Simulation summary

Crystal, Symmetry, Theory, Result
Rh₂CdIn, #225, r2SCAN meta-GGA, interband ε2 (3 eV) 9.6; interband ε2 (5 eV) 9.4
VNi₁₅Sn₄, #123, r2SCAN meta-GGA, reflectance (450 nm) 56 %; reflectance (550 nm) 65 %; reflectance (633 nm) 67 %; reflectance (650 nm) 68 %
BaPd₃Ag₉, #12, r2SCAN meta-GGA, absorption of a small sphere in water (400 to 700 nm) 28 μm²/μm³; absorption of a small sphere in water (700 to 1350 nm) 5.2 μm²/μm³
Fr₃AuS₂, #167, r2SCAN+rVV10, nearest neighbours (Au–S) 2.32 Å; nearest neighbours (Fr–S) 3.54 Å
LaCuF₆, #148, r2SCAN meta-GGA, mean Bader charge (La) 2.42 e; mean Bader charge (Cu) 1.78 e; mean Bader charge (F) -0.70 e
Zr₃Pt₄, #148, r2SCAN meta-GGA, resistivity times mean free path along worst axis 28.0 ×10⁻¹⁶ Ω m²
KWO(P2O7), P21/c, r2SCAN+U, elastic constant (C46) 0.4 GPa
Cu₄AgAu₇, #2, r2SCAN meta-GGA, mean Bader charge (Cu) 0.36 e; mean Bader charge (Ag) 0.24 e; mean Bader charge (Au) -0.24 e